formula  space group  system  theory  remark  result
thermal Ir ALD on Ir(111) with [Ir(hfac)(CO)₂] as precursor and Zn(C₂H₅)₂ as co-reactant  -  doses: 10 Pa for 2 s then 100 Pa for 10 s, with 5 s purges, hfac: hexafluoroacetylacetonate  a mean-field microkinetic model on rev-vdW-DF2 (worse than guessing on published processes)  this model missed its lab check; the model has no sink for the precursor's carbon, so any that stays limits growth; self-limited growth, with solid C favoured  net Ir growth per cycle (400 °C) 0.50 atoms/nm²
amorphous In-Ga oxide (In:Ga = 1:2)  -  Ga atom (bonded to 4 O; to 5 O without the defect; 2.27 Å from the defect) at an O vacancy (charge +2; the missing O was bonded to 1 In and 3 Ga; nearest metals Ga at 1.8 Å, Ga at 2.3 Å, In at 2.8 Å, Ga at 3.2 Å and Ga at 3.5 Å)  LAK on r2SCAN geometries  such values missed their lab check; a learned potential made the glass; the sign means little, as η is near 1  quadrupole coupling C_Q of ⁷¹Ga 24.0 MHz
polar orthorhombic HfO₂ (space group 29) with cation-site Sr at 6.25% and compensating O vacancies on 3.12% of the O sublattice  -  (111) film at +2% biaxial strain, one quasi-random Hf30Sr2O62 cell, uniform polarization reversal with oxygen crossing the cation planes, through Pbcm  r2SCAN+rVV10  the polar phase is strongly distorted  mean travel of the anions relative to the cations 0.782 Å; effective charge of an anion over its travel -2.02 e
atomistic model 2 of the all-amorphous SiO₂-on-InGaZnO₄ stack  -  Si atom (bonded to 4 O at 1.61 to 1.64 Å; 6.1 Å from the defect's centre; 1.1 Å into the amorphous SiO2 from the interface) at an O vacancy with added H (charge +3; 0.6 Å into the amorphous InGaZnO4 from the interface) in a stack  PBEsol ΔSCF on HSE06 geometries  atoms' shifts narrowly missed their lab check; one small model of the interface; includes a wider rearrangement of the stack; atoms move off their sites; the passivant doesn't stay bonded at the defect; the frozen core made Si's shifts 12% too large in test molecules  core-level Si 2p binding-energy shift (relative to the same atom without the defect) 0.82 eV; initial-state part of the Si 2p shift (relative to the same atom without the defect) 0.66 eV; final-state (screening) part of the Si 2p shift (relative to the same atom without the defect) 0.16 eV
4H-silicon carbide  -  Cl–As defect pair (Cl_C–As_Si), 4H polytype, charge -1, C1 but nearly Cs symmetry, atom: the defect's Cl, with 3 Si as neighbours  PBEsol at r2SCAN's lattice  -  single-atom (Einstein) wavenumber (stiffest axis, with all other atoms held) 302 cm-1
hydroxylated (0001) slab of hexagonal La₂O₃ (OH coverage: 10.0 nm⁻²)  -  Zr atom (in C7H11NZr; bonded to N and 5 C, and to 3 O of the surface) of the adsorbed product of the step O-H* + O-Zr(C5H5)(NMe2)2* → (O)2Zr(C5H5)(NMe2)* + HNMe2 (earlier: ZrCp(NMe2)3 binds at O-H and loses NMe2 as HNMe2), coverage 0.83 per nm²  PBEsol ΔSCF on r2SCAN+rVV10 geometries  not checked against measurements; one of several forms of this termination; the surface is metastable, as it has a lower form; the product may have lower forms; a little less sure, as it converged slowly; less sure for a transition metal in a compound  core-level Zr 3d5/2 binding-energy shift (relative to Zr bonded to 3 N and 5 C in gaseous ZrCp(NMe2)3) -1.27 eV
amorphous In-Zn oxide (In:Zn = 5:1)  -  In atom (bonded to 5 O; 3.40 Å from the defect) at an O vacancy (charge 0; the missing O was bonded to 2 In and 1 Zn; nearest metals In at 1.2 Å, In at 2.1 Å, Zn at 2.2 Å, Zn at 3.1 Å and In at 3.4 Å)  HSE06 on r2SCAN geometries  such values missed their lab check, which had only other elements; a learned potential made the glass  quadrupole coupling C_Q of ¹¹⁵In 333 MHz
gaseous BH(tBu)2  -  name: bis(tert-butyl)borane  binary-encounter-Bethe (BEB) theory on Hartree-Fock orbitals with an ωB97M-V threshold  not checked against measurements  total electron-impact ionization cross section at 70 eV 23.4 Å²; total electron-impact ionization cross section at 100 eV 22.8 Å²; total electron-impact ionization cross section at 200 eV 18.0 Å²; total electron-impact ionization cross section at 500 eV 10.5 Å²; total electron-impact ionization cross section at 1000 eV 6.34 Å²
polar orthorhombic HfO₂ (space group 29) with cation-site Al at 12.5% and compensating O vacancies on 3.12% of the O sublattice  -  (001) film at 0% biaxial strain, one quasi-random Hf28Al4O62 cell, uniform polarization reversal with oxygen crossing the cation planes, through Pbcm  HSE06 on r2SCAN+rVV10 geometries  not checked against measurements; a more distorted form of the stress-free polar phase is lower  switching barrier 216.3 meV per formula unit
amorphous oxide of In and Ga in the atomic ratio 1:1  -  O atom (bonded to 2 In and 1 Ga; 3.08 Å from the defect) at an O vacancy holding one H (charge -1; as H on metal; the missing O was bonded to 1 In and 2 Ga; nearest metals Ga at 1.6 Å, Ga at 1.6 Å, In at 2.3 Å, In at 3.4 Å and Ga at 3.6 Å)  r2SCAN  such values missed their lab check; a learned potential made the glass; metals trap two of the electrons, and in HSE06 such forms are almost never as stable as charge +1  quadrupole coupling C_Q of ¹⁷O 5.15 MHz; field-gradient asymmetry η 0.58
model of the nitrided SiO₂–4H-SiC(112̄0) interface  -  O atom (bonded to 2 Si at 1.60 to 1.62 Å with an angle of 123°; 5.4 Å from the defect's centre; 3.3 Å into the amorphous SiO2 from the other interface) at interstitial H (charge -1; 3.5 Å into the amorphous SiO2 from the interface) in a stack  r2SCAN ΔSCF on HSE06 geometries  atoms' shifts narrowly missed their lab check; one small model of the interface  core-level O 1s binding-energy shift (relative to the same atom without the defect) -0.52 eV
amorphous InGaZnO4 with 6.9 OH per nm²  -  band of the O-H stretch of weakly hydrogen-bonded OH bonded to Ga and In (one mode per cell) at the reacting site before the step O-Si(SiCl3)Cl2* + H2O → O-Si(SiCl3)Cl(OH)* + HCl (earlier: Si2Cl6 binds at O-H and loses Cl as HCl; SiCl3 = trichlorosilyl), 1.2 nm² cell  r2SCAN+rVV10  one small patch, and a learned potential made the glass  mean length of the stretching bonds 0.967 Å; Cartesian force constant between the bond's two atoms (along the bond) 47.2 eV/Å²; hydrogen-bond length from H to Cl 2.52 Å
titanium nitride (TiN)  #225  C interstitial migration, at rest C takes a site of N and pushes that atom out, at the highest saddle for diffusion in three dimensions, C next to 2 N  r2SCAN  rough, from a coarse k-mesh  relaxation volume 10.3 Å³
the aqueous cleavage of the Ge-O bond of GeH2(SiH3)-OH (a cluster model of SiGe) by F⁻  -  3 further explicit waters, etchant at 1 mol/L, associative path  ωB97M-V/SMD//B3LYP-D4  this method missed its lab check; rough, as its top isn't a saddle  gas-phase electronic part of the Gibbs energy barrier at 25 °C -8.2 kJ/mol; continuum solvation part of the Gibbs energy barrier at 25 °C 39.3 kJ/mol; zero-point part of the Gibbs energy barrier at 25 °C 2.8 kJ/mol; thermal enthalpy part of the Gibbs energy barrier at 25 °C -0.9 kJ/mol
OH-terminated α-cristobalite SiO₂(101) with 4.9 single Si-OH groups per nm²  -  band of the S-H stretch of SH bonded to Hf (one mode per cell) at the reacting site after the step O-HfBr3* + H2S → O-HfBr2(SH)* + HBr (earlier: HfBr4 binds at O-H and loses Br as HBr), 1.6 nm² cell  r2SCAN+rVV10  not checked against measurements; the product may have lower forms  infrared intensity (per cell, field normal to the surface) 0.0 km/mol
beta-Ga2O3  C2/m  Fe on Ga's site next to Ge on Ga's site, in its lowest form at each charge  HSE06  the pair may not be bound; the supercell may bias an open shell's anisotropy; not checked against measurements  transition level above the valence band top at a hydrostatic volume change of -1.5% (+2/+1) 0.408 eV; transition level above the valence band top at a hydrostatic volume change of +1.5% (+2/+1) 0.329 eV; transition level above the valence band top at -2% biaxial strain in the (001) plane (+2/+1) 0.474 eV; transition level above the valence band top at +2% biaxial strain in the (001) plane (+2/+1) 0.178 eV; transition level above the valence band top at -1% strain under uniaxial stress along [100] (+2/+1) 0.410 eV; transition level above the valence band top at +1% strain under uniaxial stress along [100] (+2/+1) 0.325 eV
abstraction reaction Zn(C₂H₅)₂ + NH₂ → Zn(C₂H₄)(C₂H₅) + NH₃ in the gas phase  -  -  transition-state theory with Eckart tunneling on PW6B95-D3(BJ)//ωB97X-D3(BJ)  overstated, as the saddle lies below the reactants  log10 of the rate constant in cm³ molecule⁻¹ s⁻¹ (100 °C, high-pressure limit) -9.8; log10 of the rate constant in cm³ molecule⁻¹ s⁻¹ (200 °C, high-pressure limit) -10.5; log10 of the rate constant in cm³ molecule⁻¹ s⁻¹ (300 °C, high-pressure limit) -10.9; log10 of the rate constant in cm³ molecule⁻¹ s⁻¹ (400 °C, high-pressure limit) -11.2
t-phase HfO₂ (space group P42/nmc) with 3.12 cation% Si and 3.12 cation% Ce  -  stress-free, one quasi-random Hf30SiCeO64 cell  r2SCAN  not checked against measurements; the tetragonal cell is distorted, and is tetragonal only on average  mean optical permittivity 4.72
reconstructed bare monoclinic HfO₂(001) with 2.8 nm⁻² of O sites then each taken by 2 Cl  -  recoil ejection of Hf from the surface, kick along the outward normal to the Hf atom, which has 4 Hf-O and 2 Hf-Cl bonds to the surface and lies 3.39 Å below the highest atom, 1.06 nm² cell at 0 K, one trajectory after a recoil of 15.22 eV, the departing fragment being the kicked atoms with any ligands that hung on them, less any that have broken away  r2SCAN molecular dynamics  may be off, as the trajectory didn't conserve energy well  magnetic moment within the departing fragment's atomic spheres (at 14.43 fs) 0.00 μB; magnetic moment within the departing fragment's atomic spheres (at 27.44 fs) 0.00 μB; magnetic moment within the departing fragment's atomic spheres (at 45.32 fs) 0.00 μB; magnetic moment within the departing fragment's atomic spheres (at 69.32 fs) 0.00 μB; magnetic moment within the departing fragment's atomic spheres (at 96.31 fs) 0.00 μB; magnetic moment within the departing fragment's atomic spheres (at 135.31 fs) 0.00 μB
aqueous cleavage of the In-O bond of In(OH)2(H2O)-OSn(OH)3 (a cluster model of an oxide of In, Ga, Zn or Sn, such as IGZO or ITO) by F⁻  -  3 further explicit waters, etchant at 1 mol/L, a path on which the metal first binds the new group  r2SCAN-D4/SMD//B3LYP-D4  this method missed its lab check; includes the metal's uptake of water; the metal may hold too few waters; forms with a further bridge, which can be much lower, were left out  Gibbs energy of the intermediate relative to the separated reactants (with the bond whole and a new group other than water on the metal, 25 °C) -115.2 kJ/mol
rearranged form of bare monoclinic ZrO2(001), after replacing 5.6 O per nm² by S  -  1.07 nm² cell  HSE06//r2SCAN+rVV10  a rebuilt layer, which a real surface needn't reach  shift of the vacuum level from the unmodified surface (against the potential deep in the slab) 0.92 eV
cobalt (Co)  #225  in tension along [111], other stresses relaxed  r2SCAN  past the first instability in PBEsol  true tensile stress (at 12.5% tensile strain) 33.9 GPa; true tensile stress (at 15% tensile strain) 36.3 GPa; true tensile stress (at 17.5% tensile strain) 35.7 GPa; true tensile stress (at 20% tensile strain) 35.5 GPa
one Sc interstitial in FSG (SiOF) with 7% F  -  charge +1, mean over cells  HSE06 on r2SCAN geometries  not checked against measurements; the glass is a bond-switching model; a lower path may be missing  barrier to migrate 10 Å from its lowest site 2.86 eV
gas-phase reaction RuO4 + SiCl(OSiH3)3 → RuO3(OSi(OSiH3)3)Cl  -  second reactant: a molecular model of a chloride; surface modeled: silica  transition-state theory with Eckart tunneling on PBE0-D3(BJ)//ωB97X-D3(BJ)  not checked against measurements  log10 of the rate constant in cm³ molecule⁻¹ s⁻¹ (100 °C, high-pressure limit) -34.0; log10 of the rate constant in cm³ molecule⁻¹ s⁻¹ (200 °C, high-pressure limit) -30.1; log10 of the rate constant in cm³ molecule⁻¹ s⁻¹ (300 °C, high-pressure limit) -27.5; log10 of the rate constant in cm³ molecule⁻¹ s⁻¹ (400 °C, high-pressure limit) -25.6
amorphous mixed oxide of indium, gallium and zinc in the atomic proportions 1:4:1  -  Zn atom (bonded to 4 O; to 5 O without the defect; 2.62 Å from the defect) at interstitial H (charge -1; as H on metal; nearest metals In at 1.9 Å, Ga at 1.9 Å, Zn at 2.6 Å, Ga at 2.8 Å and Zn at 3.1 Å)  r2SCAN  such values missed their lab check; a learned potential made the glass; usually not the lowest form at this charge; includes a lasting rearrangement of the glass; the sign means little, as η is near 1  quadrupole coupling C_Q of ⁶⁷Zn -28.8 MHz; field-gradient asymmetry η 0.93
rhombohedral bismuth telluride  #166  Li in an interstitial position, with the pure elements as reservoirs  rev-vdW-DF2 with HSE06 band edges  a lower state may be missing; not checked against measurements  formation energy with Fermi level in mid gap -1.29 eV; most stable charge with Fermi level in mid gap 1 e
lanthanum- and gadolinium-doped Pca2_1 Hf₀.₅Zr₀.₅O₂ with the two dopants on 3.12% and 3.12% of the cation sites respectively and 1.56% of the O sites vacant for charge compensation  -  stress-free, one quasi-random Hf15Zr15LaGdO63 cell, uniform polarization reversal with the polar and spacer layers swapping roles  LDA  the same calculation in r2SCAN+rVV10 missed its lab check; real films switch at far lower fields  intrinsic coercive field from the path's steepest slope (forward) 9.4 MV/cm; intrinsic coercive field from the path's steepest slope (backward) 8.8 MV/cm
amorphous In-Ga-Zn oxide (In:Ga:Zn = 10:1:1)  -  Zn atom (bonded to 4 O; 3.68 Å from the defect) at an O vacancy holding two H (charge 0; as two H on metals; the missing O was bonded to 2 Ga and 1 Zn; nearest metals Ga at 1.6 Å, Ga at 2.1 Å, Zn at 2.1 Å, Ga at 3.2 Å and In at 3.5 Å)  LAK on r2SCAN geometries  such values missed their lab check; a learned potential made the glass; includes a lasting rearrangement of the glass  quadrupole coupling C_Q of ⁶⁷Zn 23.0 MHz
CH₃CH(CH₃)OH* dissociation to CH₃CH(CH₂)OH* + H* on CH₂CHCHCH₂/Mo(110) with 1.8 CH₂CHCHCH₂ species/nm²  -  1.12 nm² cell  RPBE//rev-vdW-DF2  the layer has a lower arrangement that the search missed; any barrier to entering the layer is left out  energy of the transition state relative to the gas-phase reactant 1.02 eV
shorted MIM capacitor with a wurtzite AlN(0001) dielectric and Pt(111) electrodes  -  8 cation planes thick, fcc Pt strained to fit the film, abrupt single-domain model, with 1 N removed and 1 O added for each outermost cation at its top interface, polarized toward the top interface, planes counted from the interface that the polarization points away from  r2SCAN+rVV10  not checked against measurements; an electrode reconstructed  mean cation Bader charge in cation plane 1 2.40 e; mean cation Bader charge in cation plane 2 2.40 e; mean cation Bader charge in cation plane 3 2.40 e; mean cation Bader charge in cation plane 4 2.40 e; mean cation Bader charge in cation plane 5 2.40 e; mean cation Bader charge in cation plane 6 2.40 e
BAs:S (F-43m, [S] = 2.3×10²¹ cm⁻³, 6.25% of the As sublattice)  -  periodic array of neutral dopants, at the undoped r2SCAN lattice, no spin-orbit coupling  HSE06 on r2SCAN geometries  not checked against measurements  shift of the valence band edge on doping (aligned at the host's cores) -0.162 eV; spectral weight kept by the valence band edge 97 %; share of the valence band edge on S 2.2 %; shift of the conduction band edge on doping (aligned at the host's cores) -0.190 eV; spectral weight kept by the conduction band edge 97 %; share of the conduction band edge on S 7.0 %
outward diffusion of H at the Si-terminated ZrSi2(021) surface  -  axes c < a < b, 1.6 H atoms/nm², from its most stable site up to 2.58 Å deep to that on the surface  BEEF-vdW on rescaled rev-vdW-DF2 geometries  not checked against measurements  overall barrier (without zero-point energy) 0.01 eV